First-principles data

Calculations on *MoO(CH3)Cl3 + *H → *MoOCl3 + *CH4 on Mo(111) with harmonic transition-state theory on rev-vdW-DF2 (remark: this method missed its lab check on barriers; only an estimate, as no saddle converged; a reactant or product has no intact minimum; further bonds break past the saddle) yield a log10 of the forward rate constant in site⁻¹ s⁻¹ at 200 °C and unit coverages of 11.3, a log10 of the forward rate constant in site⁻¹ s⁻¹ at 300 °C and unit coverages of 11.8 and a log10 of the forward rate constant in site⁻¹ s⁻¹ at 400 °C and unit coverages of 12.1.

Calculations on the reaction Al(Me-amd)(CH3)* → Al(Me-amd)* + CH3* on Ru(0001) (Me-amd: N,N'-dimethylacetamidinate) with harmonic transition-state theory on RPBE//rev-vdW-DF2 (remark: no saddle, as the path falls straight to the products) yield a log10 k_fwd (s⁻¹) at 200 °C of 6.9, a log10 k_fwd (s⁻¹) at 300 °C of 7.8, a log10 k_fwd (s⁻¹) at 400 °C of 8.4 and a log10 of the reverse rate constant in s⁻¹ at 300 °C, per site at unit coverages of 13.1.